Calculated properties

transition-state theory on HSE06-D3(BJ)//r²SCAN+rVV10 predicts that the reaction O-H* + O-SiHMe2* → (O)2SiMe2* + H2 (later ligand exchange; following O-H* + SiH2Me2 → O-SiHMe2* + H2; the grafted Si is bonded to one O of the surface) on amorphous SiO2 with 4.1 OH per nm² (1.45 nm² cell) (remark: r2SCAN+rVV10 missed its lab check on barriers; one patch of a glass that a learned potential made) has a log10(k/s⁻¹) at 100 °C of -9.9, a log10(k/s⁻¹) at 200 °C of -5.4, a log10(k/s⁻¹) at 300 °C of -2.6 and a log10(k/s⁻¹) at 400 °C of -0.5. transition-state theory on HSE06-D3(BJ)//r²SCAN+rVV10 with a CCSD(T) cluster correction predicts that the etch step (*N)Si(OH)3 + H2O(g) + H2O(g) → *NH + H2O(g) + Si(OH)4(g) (H2O breaking the last Si-N back bond, with a second H2O as the proton's relay; once the site has reacted with 2 H2O) on β-Si3N4(0001) slab capped with 6.0 NH2/nm² and 6.0 NH/nm² (1.50 nm² cell) (remark: r2SCAN+rVV10 missed its lab check on barriers) has a log base 10 of the per-second reaction rate constant of the adsorbed species at 25 °C of -20.2, a log base 10 of the per-second reaction rate constant of the adsorbed species at 250 °C of -6.1 and a log base 10 of the per-second reaction rate constant of the adsorbed species at 600 °C of 1.5. transition-state theory on rev-vdW-DF2//r²SCAN+rVV10 predicts that the reaction CH3* + H* → CH4(g) (recombinative desorption) at two neighbouring rebonded atoms at a step's foot (Si-CH3 and Ge-H) on otherwise H-terminated Si(001)-(2×1) with rebonded SB steps (4.73 nm² cell) (remark: r2SCAN+rVV10 missed its lab check on barriers; a state with two lone dangling bonds may have a lower, spin-polarized form) has a log10(k/s⁻¹) at 400 °C of -4.8, a log10(k/s⁻¹) at 600 °C of -0.6, a log10(k/s⁻¹) at 800 °C of 2.0 and a log10(k/s⁻¹) at 1000 °C of 3.8. transition-state theory on rev-vdW-DF2//r²SCAN+rVV10 predicts that the reaction Ge-H* + AlMe3 → Ge-AlMe2* + CH4 (ligand exchange on a hydrogen-ended surface) on Ge(111):H with one H bonded to each outermost Ge (1.25 nm² cell) (remark: not checked against measurements) has a log10[k(300 °C)/s⁻¹], starting from the adsorbed state of 4.8 and a log10[k(400 °C)/s⁻¹], starting from the adsorbed state of 5.9. transition-state theory on HSE06-D3(BJ)//r²SCAN+rVV10 with a ωB97M-V cluster correction gives the reaction CH3* + H* → CH4(g) (recombinative desorption) at the two atoms of the upper terrace's last dimer (Si-CH3 and Si-H) on otherwise H-terminated Si(001)-(2×1) with rebonded SB steps (4.73 nm² cell) (remark: r2SCAN+rVV10 missed its lab check on barriers; a bare dimer is flat rather than buckled in some state) a log10(k/s⁻¹) at 400 °C of -9.5, a log10(k/s⁻¹) at 600 °C of -4.2, a log10(k/s⁻¹) at 800 °C of -0.9 and a log10(k/s⁻¹) at 1000 °C of 1.3.